First-principles data

In-Ga-O in the amorphous phase (In:Ga at. ratio 1:2), Ga atom (bonded to 5 O; 3.36 Å from the defect) (the lower in shift of 2 such) at an O vacancy holding one H (charge -1; as H on metal; the missing O was bonded to 2 In and 2 Ga; nearest metals In at 1.8 Å, Ga at 2.0 Å, In at 2.1 Å, Ga at 2.5 Å and Ga at 3.7 Å) | r2SCAN (remark: not checked against measurements; a learned potential made the glass; metals trap two of the electrons, and in HSE06 such forms are almost never as stable as charge +1; without the cell's charged background, about 0.2 eV higher per unit of positive charge; with the core hole its sign may differ) | initial-state gallium 1s core-electron binding energy minus its mean value in the film without defects: -0.34 eV | change in the atom's initial-state Ga 1s binding energy on introducing the defect: -0.01 eV
amorphous In-Ga-Zn oxide (In:Ga:Zn = 1:4:1), Ga atom (bonded to 5 O; 3.90 Å from the defect) at an O vacancy (charge 0; the missing O was bonded to 1 In, 2 Ga and 1 Zn; nearest metals Ga at 1.5 Å, Zn at 1.8 Å, In at 2.3 Å, Ga at 2.8 Å and Zn at 3.1 Å) | r2SCAN (remark: not checked against measurements; a learned potential made the glass; with the core hole its sign may differ) | initial-state gallium 1s core-electron binding energy minus its mean value in the film without defects: 0.06 eV | change in the atom's initial-state Ga 1s binding energy on introducing the defect: 0.04 eV
amorphous In-Ga oxide (In:Ga = 2:1), Ga atom (bonded to 4 O; 3.50 Å from the defect) at an O vacancy holding two H (charge +2; as one H on metal and a hydroxyl; the missing O was bonded to 2 In and 2 Ga; nearest metals Ga at 1.9 Å, In at 2.2 Å, In at 2.3 Å, Ga at 3.3 Å and Ga at 3.5 Å) | r2SCAN (remark: not checked against measurements; a learned potential made the glass; without the cell's charged background, about 0.2 eV higher per unit of positive charge; with the core hole its sign may differ) | initial-state gallium 1s core-electron binding energy minus its mean value in the film without defects: 0.22 eV | change in the atom's initial-state Ga 1s binding energy on introducing the defect: 0.12 eV
Ga-Zn-O in the amorphous phase (Ga:Zn at. ratio 5:1), Ga atom (bonded to 5 O; 3.00 Å from the defect) at interstitial H (charge -1; as H on metal; nearest metals Ga at 1.7 Å, Zn at 1.7 Å, Ga at 3.0 Å, Ga at 3.1 Å and Ga at 3.2 Å) | r2SCAN (remark: not checked against measurements; a learned potential made the glass; usually not the lowest form at this charge; includes a lasting rearrangement of the glass; without the cell's charged background, about 0.2 eV higher per unit of positive charge; with the core hole its sign may differ) | initial-state gallium 1s core-electron binding energy minus its mean value in the film without defects: 0.11 eV | change in the atom's initial-state Ga 1s binding energy on introducing the defect: 0.03 eV
amorphous In-Ga oxide (In:Ga = 1:5), Ga atom (bonded to 4 O; 3.15 Å from the defect) at an O vacancy holding two H (charge +2; as one H on metal and a hydroxyl; the missing O was bonded to 3 Ga; nearest metals Ga at 1.8 Å, Ga at 2.1 Å, Ga at 2.1 Å, Ga at 3.1 Å and Ga at 3.6 Å) | r2SCAN (remark: not checked against measurements; a learned potential made the glass; without the cell's charged background, about 0.2 eV higher per unit of positive charge; with the core hole its sign may differ) | initial-state gallium 1s core-electron binding energy minus its mean value in the film without defects: 0.31 eV | change in the atom's initial-state Ga 1s binding energy on introducing the defect: -0.04 eV
amorphous In-Ga-Zn oxide (In:Ga:Zn = 3:2:1), Ga atom (with a share of the trapped electrons; neighbours O at 1.89, 1.90 and 1.90 Å; nearest metal Zn at 2.65 Å; 2.68 Å from the defect) at interstitial H (charge -1; as a hydroxyl; nearest metals In at 2.6 Å, In at 2.6 Å, Ga at 2.7 Å, In at 2.7 Å and Ga at 3.0 Å) | r2SCAN (remark: not checked against measurements; a learned potential made the glass; it may ionize in a larger cell; metals trap two of the electrons, and in HSE06 such forms are almost never as stable as charge +1; without the cell's charged background, about 0.2 eV higher per unit of positive charge; with the core hole its sign may differ) | initial-state gallium 1s core-electron binding energy minus its mean value in the film without defects: -0.03 eV | change in the atom's initial-state Ga 1s binding energy on introducing the defect: 0.02 eV
amorphous In-Ga-Zn oxide (In:Ga:Zn = 1:2:1), Ga atom (bonded to 4 O; 3.77 Å from the defect) at an O vacancy (charge 0; the missing O was bonded to 2 In and 1 Ga; nearest metals Zn at 1.5 Å, Ga at 1.8 Å, In at 2.2 Å, In at 2.4 Å and In at 3.7 Å) | r2SCAN (remark: not checked against measurements; a learned potential made the glass; with the core hole its sign may differ) | initial-state gallium 1s core-electron binding energy minus its mean value in the film without defects: 0.16 eV | change in the atom's initial-state Ga 1s binding energy on introducing the defect: 0.11 eV
amorphous Ga-Zn oxide (Ga:Zn = 2:1), Ga atom (bonded to 4 O; 2.53 Å from the defect) at an O vacancy holding two H (charge +2; as one H on metal and a hydroxyl; the missing O was bonded to 2 Ga and 2 Zn; nearest metals Ga at 1.9 Å, Zn at 1.9 Å, Ga at 2.4 Å, Zn at 2.5 Å and Zn at 3.3 Å) | r2SCAN (remark: not checked against measurements; a learned potential made the glass; without the cell's charged background, about 0.2 eV higher per unit of positive charge; with the core hole its sign may differ) | initial-state gallium 1s core-electron binding energy minus its mean value in the film without defects: 0.48 eV | change in the atom's initial-state Ga 1s binding energy on introducing the defect: 0.17 eV
amorphous Ga-Zn oxide (Ga:Zn = 1:2), Ga atom (bonded to 4 O; 3.37 Å from the defect) at interstitial H (charge -1; as a hydroxyl; nearest metals Zn at 2.5 Å, Zn at 2.6 Å, Ga at 2.7 Å, Zn at 2.7 Å and Ga at 2.7 Å) | r2SCAN (remark: not checked against measurements; a learned potential made the glass; metals trap two of the electrons, and in HSE06 such forms are almost never as stable as charge +1; includes a lasting rearrangement of the glass; without the cell's charged background, about 0.2 eV higher per unit of positive charge; with the core hole its sign may differ) | initial-state gallium 1s core-electron binding energy minus its mean value in the film without defects: 0.19 eV | change in the atom's initial-state Ga 1s binding energy on introducing the defect: -0.38 eV
amorphous In-Ga-Zn oxide (In:Ga:Zn = 1:3:2), Ga atom (bonded to 4 O; 3.49 Å from the defect) at an O vacancy (charge 0; the missing O was bonded to 2 Ga and 2 Zn; nearest metals Zn at 1.5 Å, Ga at 1.5 Å, Zn at 2.3 Å, Ga at 2.3 Å and Ga at 3.5 Å) | r2SCAN (remark: not checked against measurements; a learned potential made the glass; with the core hole its sign may differ) | initial-state gallium 1s core-electron binding energy minus its mean value in the film without defects: 0.28 eV | change in the atom's initial-state Ga 1s binding energy on introducing the defect: 0.06 eV
am-InGaZnO4, Ga atom (with a share of the trapped electrons; neighbours O at 1.85, 1.87 and 1.91 Å; nearest metal In at 2.68 Å; 3.06 Å from the defect) at an O vacancy holding one H (charge -1; as H on metal; the missing O was bonded to 1 In, 2 Ga and 1 Zn; nearest metals Zn at 1.9 Å, Ga at 1.9 Å, In at 2.5 Å, Ga at 2.9 Å and Ga at 3.1 Å) | r2SCAN (remark: not checked against measurements; a learned potential made the glass; it may ionize in a larger cell; metals trap two of the electrons, and in HSE06 such forms are almost never as stable as charge +1; includes a lasting rearrangement of the glass; without the cell's charged background, about 0.2 eV higher per unit of positive charge; with the core hole its sign may differ) | initial-state gallium 1s core-electron binding energy minus its mean value in the film without defects: -0.21 eV | change in the atom's initial-state Ga 1s binding energy on introducing the defect: -0.36 eV
amorphous multicomponent oxide with In, Ga and Zn cations in a mole ratio of 4:1:1, Ga atom (neighbours O at 1.91, 1.94, 1.97, 1.97 and 1.99 Å; nearest metal Zn at 3.00 Å), melt-quench model no. 5, without defects | r2SCAN (remark: not checked against measurements; a learned potential made the glass) | initial-state gallium 1s core-electron binding energy minus its mean value in the film without defects: 0.20 eV
am-Ga2O3, Ga atom (bonded to 5 O; 3.41 Å from the defect) at an O vacancy (charge +2; the missing O was bonded to 3 Ga; nearest metals Ga at 1.6 Å, Ga at 2.1 Å, Ga at 2.2 Å, Ga at 3.1 Å and Ga at 3.3 Å) | r2SCAN (remark: not checked against measurements; a learned potential made the glass; includes a lasting rearrangement of the glass; without the cell's charged background, about 0.2 eV higher per unit of positive charge; with the core hole its sign may differ) | initial-state gallium 1s core-electron binding energy minus its mean value in the film without defects: -0.06 eV | change in the atom's initial-state Ga 1s binding energy on introducing the defect: -0.20 eV
amorphous In-Ga oxide (In:Ga = 1:1), Ga atom (with a share of the trapped electrons; neighbours O at 1.89, 1.92 and 1.94 Å; nearest metal In at 2.60 Å; 1.66 Å from the defect) at an O vacancy with one H 2.1 Å away (charge -1; as H on metal; the missing O was bonded to 3 Ga; the metals nearest to the vacant site are Ga at 1.7 Å, In at 1.7 Å, Ga at 2.7 Å, Ga at 3.3 Å and Ga at 3.4 Å) | r2SCAN (remark: not checked against measurements; a learned potential made the glass; metals trap two of the electrons, and in HSE06 such forms are almost never as stable as charge +1; includes a lasting rearrangement of the glass; without the cell's charged background, about 0.2 eV higher per unit of positive charge; with the core hole its sign may differ) | initial-state gallium 1s core-electron binding energy minus its mean value in the film without defects: 0.37 eV | change in the atom's initial-state Ga 1s binding energy on introducing the defect: -0.09 eV
amorphous multicomponent oxide with In, Ga and Zn cations in a mole ratio of 1:1:2, Ga atom (bonded to 4 O; 3.33 Å from the defect) at interstitial H (charge -1; as H on metal; nearest metals Zn at 1.6 Å, Ga at 1.8 Å, Zn at 2.9 Å, Ga at 3.0 Å and Ga at 3.3 Å) | r2SCAN (remark: not checked against measurements; a learned potential made the glass; usually not the lowest form at this charge; includes a lasting rearrangement of the glass; without the cell's charged background, about 0.2 eV higher per unit of positive charge; with the core hole its sign may differ) | initial-state gallium 1s core-electron binding energy minus its mean value in the film without defects: -0.06 eV | change in the atom's initial-state Ga 1s binding energy on introducing the defect: 0.12 eV
amorphous multicomponent oxide with In, Ga and Zn cations in a mole ratio of 2:3:1, Ga atom (bonded to 4 O; 2.95 Å from the defect) at an O vacancy (charge +2; the missing O was bonded to 1 In and 2 Ga; nearest metals In at 1.9 Å, Ga at 2.5 Å, Ga at 2.6 Å, Ga at 3.0 Å and Ga at 3.3 Å) | r2SCAN (remark: not checked against measurements; a learned potential made the glass; without the cell's charged background, about 0.2 eV higher per unit of positive charge; with the core hole its sign may differ) | initial-state gallium 1s core-electron binding energy minus its mean value in the film without defects: -0.12 eV | change in the atom's initial-state Ga 1s binding energy on introducing the defect: -0.17 eV
amorphous multicomponent oxide with In, Ga and Zn cations in a mole ratio of 10:1:1, Ga atom (neighbours O at 1.85, 1.85, 2.03 and 2.13 Å; H at 1.64 Å; nearest metal In at 3.03 Å; 1.64 Å from the defect) at an O vacancy holding one H (charge +1; as H on metal; the missing O was bonded to 3 In and 1 Ga; nearest metals Ga at 1.8 Å, In at 2.2 Å, In at 2.5 Å, In at 2.8 Å and In at 3.6 Å) | r2SCAN (remark: not checked against measurements; a learned potential made the glass; the structure isn't a minimum in HSE06; without the cell's charged background, about 0.2 eV higher per unit of positive charge; with the core hole its sign may differ) | initial-state gallium 1s core-electron binding energy minus its mean value in the film without defects: 0.31 eV | change in the atom's initial-state Ga 1s binding energy on introducing the defect: 0.28 eV